## ordered In$_{0.5}$Ga$_{0.5}$Se (space group P6$_3$mc, No. 186), 2D form, 2-layer slab
PBE+D3(BJ) results
remark: doubtful
ionisation energy: 5.4 eV

## AlCdInTe$_4$ (space group I-4, No. 82), neutral Al antisite on the In site (AlIn), 35 atoms/cell
r2SCAN meta-GGA results
mean radial displacement of the defect's first coordination shell (positive outward): -0.167 Å
greatest distance moved by any host atom: 0.168 Å

## GaAlAs2 (space group Cm), (010) surface, 6.0 Å film
MS2 results
remark: doubtful: it includes the strain energy of another functional's geometry
surface energy σ: 0.8 J/m2

## rock-salt CHf
DFT (PBE) results
density of states N(E) averaged over approximately E$_F$ ± 0.4 eV: 0.139 states/eV per atom

## Al$_3$Cu$_4$Ru$_3$ (space group Pm, No. 6), Pd substituting for Cu (PdCu) (next to 2 Al, 5 Cu and 5 Ru), 25% Pd substitution
r2SCAN meta-GGA results
density of states N(E) averaged over approximately E$_F$ ± 0.4 eV: 0.589 states/eV per atom

## Al$_4$LaLuO$_{12}$Sc$_2$ (space group C2/m, No. 12)
DFT (PBE) results
hole effective mass (harmonic mean over directions): 1.564 m_e
E$_{mix}$ (ref. LaScAl$_2$O$_6$ and LuScAl$_2$O$_6$, both P-3m1): -7.572 meV atom⁻¹

## monoclinic InSe (space group C2/m, No. 12)
r²SCAN+D4 results
atomic volume: 27 A^3/atom

## GaAlN2 (space group P3m1), (11-20) surface, 4.7 Å film
HSE06@PBE results
electron affinity: 3.5 eV